Crystal; Symmetry; Theory; Uniaxial spin fraction at the CB edge (r2SCAN) [%]; Overall single-axis fraction of the CBM spin texture (r2SCAN) [%]; Valley splitting at the valence band maximum (r2SCAN) [meV]
Ga₄Sb₂SnTe; I4̄2m, No. 121; r2SCAN with spin-orbit coupling; 50; 50; 0.000